Computed values

formula, symmetry, case, functional, remark, result
α-cristobalite SiO2(101) surface with 4.9 single silanol groups per nm², -, "band of the antisymmetric C-H stretch of CH3 bonded to N (the higher in wavenumber of 2 such; 9 modes per cell) at the reacting site after the step Zn-O-H* + Hf(NMe2)4 → Zn-O-Hf(NMe2)3* + HNMe2 (earlier: ZnMe2 binds at O-H and loses Me as CH4, then H2O replaces the grafted group's Me with OH, releasing CH4), lateral cell size 1.6 nm²", r2SCAN+rVV10, such values missed their lab check in r2SCAN+rVV10; the product may have lower forms, intensity-weighted centroid of the harmonic frequencies 3029 cm⁻¹; anharmonic wavenumber estimated from a Morse potential 2898 cm⁻¹; harmonic frequency of the deuterated isotopologue (D replacing H) 2243 cm⁻¹
monoclinic HfO2, P21/c, "In on Hf's site next to S on O's site, charge 0, spin 1/2, on the O site with 3 Hf at a mean 2.08 Å, about C1 symmetry, nucleus: O with 3 Hf at 2.08 to 2.14 Å, 2.99 Å from the atom with the most spin", HSE06, this charge is never the stable one, ¹⁷O A_iso -7.05 MHz; anisotropic ¹⁷O hyperfine coupling constant b (A∥ = a + 2b) -4.14 MHz; e²qQ/h for ¹⁷O 1.88 MHz; electric field gradient asymmetry parameter 0.56; N↑ − N↓ in the atom's Voronoi cell 0.028 electrons; l = 0 projected spin population in the atom's PAW sphere 0.001 electrons
O vacancy in the interface region of SiO2 on relaxed Si0.5Ge0.5(001), -, "0.1 Å into the Si0.5Ge0.5 from interface 1, total charge 0, reaction: Si-Si + H2 → Si-H + H-Si", RPBE, one path at one site in one model; not checked against measurements, "transition-state energy relative to the isolated neutral site and gas-phase H2 2.47 eV; final-state energy on the reaction path, measured from the unreacted neutral site and isolated H2 0.85 eV"
Mg occupying an interfacial Si site in the coincidence-matched Si-terminated CoSi2(111)/Ta-terminated WC-type TaN(0001) heterostructure, -, "A = 0.86 nm² per solute, coincidence lattice of 7:12 surface meshes, azimuthal rotation 10.9°, TaN strained by -2.2% and -2.2%", RPBE, "the same calculation in r2SCAN missed its lab check; an idealized interface, with no sites tried inside the TaN; the conductor would break within itself first", "change in ideal work of separation per segregant atom, Rice-Wang thermodynamic model, segregant on the CoSi2 fracture surface (negative if embrittling) 0.03 eV"
tetragonal rutile stannic oxide, -, "osmium dopant on a tin site, charge +1, spin 3/2, about D2h symmetry, nucleus: Sn with 6 O at 2.05 to 2.12 Å, 3.72 Å from the atom with the most spin, mean of 4 alike", HSE06, the isotropic part lacks core polarization, tin-119 hyperfine tensor eigenvalue with the smallest absolute value -13.1 MHz; A(¹¹⁹Sn) principal value (middle in magnitude) -13.1 MHz; principal ¹¹⁹Sn hyperfine coupling constant of largest magnitude -18.2 MHz
interstitial H near the interface of pseudomorphic Al0.5Ga0.5N on GaN(0001), -, "2.7 Å into the GaN from interface 1, the Ga face, (0001), of GaN against Al0.5Ga0.5N, bonded to 1 N at charge +1, bonded to 3 Ga at charge -1", HSE06, one site in one model; shallow levels aren't counted; its depth differs with its charge, equilibrium trap charge state with the Fermi level at Ev of GaN 1 e; equilibrium charge state with EF at the conduction band edge of GaN -1 e
reaction Ti(CH3)2Cp2* → Ti(CH3)Cp2* + CH3* on Si-terminated C54-TiSi2(111) precovered with 3.9 N(CH3)2 per nm², -, simulation cell of 1.82 nm² in the surface plane, harmonic transition-state theory on optB88-vdW//rev-vdW-DF2, "the same calculation in rev-vdW-DF2 missed its lab check on clean surfaces' barriers; the search may have missed a lower arrangement of the layer; may be too fast, as any rise to the separated fragments isn't counted", "log10 of the forward rate coefficient in s⁻¹ at 200 °C 2.9; log10 of the forward rate coefficient in s⁻¹ at 300 °C 4.5; log10 of the forward rate coefficient in s⁻¹ at 400 °C 5.6; base-10 logarithm of the reaction probability per incident gas molecule at 300 °C, if not blocked by the layer -6.6"
"SiMe3(OMe) adsorbed on Si(111), with one H on each top Si atom", -, 0.87 intact molecules per nm², r2SCAN+rVV10, -, shortest adsorbate-surface H···H contact (non-bonded) 2.33 angstrom; largest adsorption-induced change in Si-C bond length 0.010 angstrom
a free-standing (-111) film of 6 cation layers cut from monoclinic (P21/c) ZrO2, -, "2×1 cell, bare, doped with 2 La for Zr and 1 O vacancy per 89 Å² cell, dopants in the outermost cation layer", r2SCAN+rVV10, not checked against measurements, "average change in bond vectors upon doping, cation layer 1 counted from the surface near the dopants 0.34 angstrom; average change in bond vectors upon doping, cation layer 2 counted from the surface near the dopants 0.08 angstrom; average change in bond vectors upon doping, cation layer 3 counted from the surface near the dopants 0.02 angstrom; average change in bond vectors upon doping, cation layer 4 counted from the surface near the dopants 0.01 angstrom; average change in bond vectors upon doping, cation layer 5 counted from the surface near the dopants 0.00 angstrom; average change in bond vectors upon doping, cation layer 6 counted from the surface near the dopants 0.00 angstrom"
B-niobium(V) oxide, C2/c, strontium dopant on a niobium site, HSE06, -, "shortest Sr–O bond length, q = +3 2.32 angstrom; off-centre displacement of the Sr atom at charge +3 0.38 angstrom; shortest Sr–O bond length, q = +1 2.33 angstrom; off-centre displacement of the Sr atom at charge +1 0.47 angstrom; shortest Sr–O bond length, q = 0 2.33 angstrom; off-centre displacement of the Sr atom at charge 0 0.39 angstrom"
cubic VC (vanadium monocarbide), Fm-3m, "B_i migration, at the top of the highest barrier on the 3D diffusion pathway, 2 C neighboring B", r²SCAN, "run without spin, though r2SCAN would give the crystal moments", lower vibrational energy ħω of B perpendicular to the migration path (host atoms fixed) 116 meV; energy ħω of the higher of the two B modes transverse to the diffusion path (frozen lattice) 148 meV
"aqueous oxidation of the Si-H bond of SiH-H on an edge of a ten-atom cage cut from silicon and capped with H, as on a (100) face (a cluster model of silicon) by peracetic acid with HF", -, "3 additional explicit water molecules, 1 M preassociated etchant, single-step oxidation", ωB97M-V/C-PCM//B3LYP-D4, this method missed its lab check, "free energy of activation ΔG_act (25 °C, max. rise from reactants or any prior minimum) 143.4 kJ/mol; log10(k_Eyring/s⁻¹) per bond at 25 °C with 1 mol/L pre-associated etchant -12.3"
bare Al(111), -, "F atom (bonded to Al of the surface; one of 2 alike) of reacted XeF2 (split into Xe (with no bond to the surface) and 2 × F (on Al)), coverage 0.91 per nm²", r2SCAN ΔSCF on r2SCAN+rVV10 geometries, not checked against measurements; other products may be lower, "BE(F 1s) + Φ(adsorbate-free surface) − BE(F 1s, F bonded to Xe in XeF2 gas) -3.46 eV; F 1s BE shift, initial-state part (adsorbate-free surface WF added, reference: F bonded to Xe in gas-phase XeF2) -1.68 eV; F 1s BE shift due to final-state effects, referenced to F bound to Xe in XeF2 vapor (WF of the adsorbate-free surface added to the BE) -1.78 eV"
non-crystalline Ga-Zn oxide of metal composition Ga:Zn = 1:5, -, "Zn atom (bonded to 4 O at 1.91 to 2.09 Å), melt-quench model no. 4, without defects", HSE06 on r2SCAN geometries, such values missed their lab check; a learned potential made the glass, ⁶⁷Zn C_Q 27.4 MHz
silyl-transfer reaction GaF3 + SiHCl3 → Ga(SiCl3)F2 + HF in the gas phase, -, -, transition-state theory with Eckart tunneling on r2SCAN-D4//ωB97X-D3(BJ), not checked against measurements, log₁₀ of the rate coefficient in cm³ molecule⁻¹ s⁻¹ at 100 °C in the high-pressure limit -28.9; log₁₀ of the rate coefficient in cm³ molecule⁻¹ s⁻¹ at 200 °C in the high-pressure limit -25.8; log₁₀ of the rate coefficient in cm³ molecule⁻¹ s⁻¹ at 300 °C in the high-pressure limit -23.8; log₁₀ of the rate coefficient in cm³ molecule⁻¹ s⁻¹ at 400 °C in the high-pressure limit -22.3
gaseous AlCl3(SMe2), -, name: trichloro(dimethyl sulfide)aluminium, G0W0@ωB97X-D3(BJ)//ωB97X-D3(BJ), -, "electron binding energy of occupied level 1, numbered downward from the highest with degenerate levels taken together 11.0 eV"
"fluorinated bixbyite Y2O3(111), with 3.1 F per nm²", -, "ligand transfer F* + SiHCl(CH3)2 → Cl* + SiHF(CH3)2, which hands Cl to a top Y atom (originally bonded to 3 O and 3 F), 1.94 nm² cell", r2SCAN+rVV10, not checked against measurements, "ΔE (separated reactants → separated products) -0.40 eV; ΔE from separated reactants to adsorbed products, prior to desorption -1.21 eV; energy of the desorbed gaseous product relative to its adsorbed state 0.82 eV"
second TS in the H2F3⁻ cleavage of the Si-O bond of Si(CH3)(OH)2-OSi(OH)3 in water (cluster model of low-k organosilicate), -, "3 further explicit waters, etchant at 1 mol/L, associative path; at this point: H transfer", ωB97M-V/SMD//B3LYP-D4, -, Wiberg bond order between the central Si and the leaving O 0.39; IAO-derived charge of the silicon center 1.82 e; partial charge on the leaving oxygen from intrinsic atomic orbital analysis -0.93 e
bulk diffusion of Cl in Cu, -, -, r2SCAN+rVV10, the same calculation in r2SCAN missed its lab check, "excess energy of Cl on a substitutional site over the most favorable Cl configuration there 0.00 eV; energy of substitutional Cl paired with an Cu-site vacancy, relative to the lowest-energy Cl state there 0.39 eV"
splitting of CH2N(CH)CH2* into co-products CH2NCH2* and CH* on the (111) face of platinum, -, -, r2SCAN+rVV10//rev-vdW-DF2, not checked against measurements, "reaction energy relative to isolated adsorbed species, without coadsorbate interactions -0.89 eV"
wurtzite GaN, P63mc, "Mn on Ga's site, charge +2, 2 unpaired electrons, no free-carrier scattering, 1e20 defects/cm³, averaged over directions", r2SCAN + T-matrix and Boltzmann transport, this method missed its lab check on dopants that give free carriers; leaves out scattering by the defect's spin or reorientation; the change in the bonds probably reaches beyond the atoms calculated, lattice thermal conductivity at 300 K with defect scattering from the mass difference only 220 W/m-K
wurtzite aluminum nitride, -, "pair made of a native nitrogen interstitial and a scandium dopant on an aluminum site, charge +1, spin 1, about Cs symmetry, nucleus: N with 4 Al at 1.84 to 1.91 Å, 2.72 Å from the atom with the most spin, mean of 2 alike", PBEsol on HSE06 geometries, -, isotropic part of the nitrogen-14 hyperfine tensor 2.77 MHz; dipolar hyperfine coupling T of ¹⁴N (A∥ = A_iso + 2T) 1.04 MHz; ¹⁴N quadrupole coupling constant e²qQ/h -0.50 MHz; N↑ − N↓ in the atom's Voronoi cell 0.037 electrons
AlAs, F-43m, "(111) surface, 19.7 Å slab, with a stepped cut in a cell of 8.03 × 8.03 Å at 60°, on one of the slab's two faces, for the Al atom 0.13 Å below the outermost atom", r²SCAN, may depend on the slab's thickness, Bader charge 1.89 e; nearest Al–As separation 2.388 angstrom
CH3CHOH* on Mo(110) at an acac precoverage of 2.3 nm⁻², -, "1.75 nm² cell, acac: acetylacetonate", optB88-vdW//rev-vdW-DF2, the same calculation in rev-vdW-DF2 missed its lab check on clean surfaces; the layer has a lower arrangement that the search missed; the clean surface's cell may differ in width, change in adsorption energy relative to the clean surface (positive = weaker binding) 0.55 eV